Compound & Symmetry & Case & Theory & Remark & Work function [eV] \\
\hline
(100)-oriented NpPd$_2$Ge$_2$ surface & I4/mmm & d$_{slab}$ = 6.2 Å & GGA-PBEsol & - & 4.1 \\
(10$\bar{1}$0)-oriented Fe$_6$Co$_5$Ni surface & P$\bar{3}$m1 & d$_{slab}$ = 10.3 Å & SOGGA & - & 4.3 \\
CaYS2 & P4/mmm & (110) surface, 11.0 Å film & DFT-LDA & doubtful & 2.5 \\
(001)-oriented Ta$_4$In surface & I4/m & d$_{slab}$ = 6.9 Å & GGA-PBEsol & - & 3.8 \\
(100)-oriented TaMo$_2$B$_2$ surface & P4/mbm & d$_{slab}$ = 12.1 Å & GGA-PBEsol & - & 4.5 \\
CrWNb2C2(110) surface & #99 & 11.1 Å thick & GGA-PBEsol & - & 4.6 \\
(11$\bar{2}$0)-oriented Co$_3$Cu surface & R$\bar{3}$m & d$_{slab}$ = 7.4 Å & AM05 & - & 4.1 \\
Nb3WMo6 & P21/m & (100) surface, 15.0 Å film & HSE & - & 3.5 \\
(100)-oriented ordered ZrIn$_{0.5}$Al$_{0.5}$ surface & I4/mmm & d$_{slab}$ = 4.3 Å & GGA-PBEsol & - & 3.7 \\
(10$\bar{1}$0)-oriented Y$_3$NiGa$_3$Si$_2$ surface & P$\bar{6}$2m & d$_{slab}$ = 11.8 Å & GGA-PBEsol & - & 3.1 \\
YScGa & - & slab cut parallel to the (100) plane, slab thickness of about 8 Å, indexed in the ordered cell, Ga atoms nearest the surface replaced with Cd & r²SCAN & - & 3.7 \\
(11$\bar{2}$0)-oriented TiNiAl$_2$ surface & P3m1 & d$_{slab}$ = 9.8 Å & r²SCAN & - & 3.6 \\